First-principles data

## TaPb2 (No. 70), uniaxial strain ε = +3% along [010]
PBEsol results
electronic density of states near the Fermi level (within about 0.4 eV): 0.550 states/eV per atom
strain energy per atom: 8.016 meV per atom
σ_uniaxial (tensile > 0): 3.337 GPa

## TiRuNi3In3 (No. 38)
WC results
remark: doubtful: it includes the strain energy of another functional's geometry
formation enthalpy: -0.16 eV/atom